formula & space group & theory & incompressibility [GPa] \\
\hline
orthorhombic Er-Mn-Al compound ErMnAl & Imma, No. 74 & r2SCAN & 73 \\
Li2NiGe2 & I41/amd & r2SCAN & 77 \\
FeGaAl & Pmmm & r2SCAN & 110 \\
cubic antiperovskite Ba$_{3}$AsN & - & r2SCAN & 43 \\
tetragonal Zn$_{2}$VO$_{4}$ (zinc vanadium oxide) & P4$_{1}$22, No. 91 & r2SCAN & 180 \\
Y2SbO2 & I4/mmm & r2SCAN & 80 \\
Hf4Al4C7 & P-3m1 & r2SCAN & 211 \\
tetragonal LiY$_{2}$GaO (lithium yttrium gallium oxide) & P4/mmm, No. 123 & r2SCAN & 85 \\
Ca3UAs4 & I4/mmm & r2SCAN+rVV10 & 63 \\
rhombohedral Sb$_{2}$SiTe$_{4}$ & R$\bar{3}$m, No. 166 & r2SCAN+D4 & 31 \\
Ca3Si2O7 & P21/c & r2SCAN & 93 \\
Fe8O9 & P1 & r2SCAN+U & 155 \\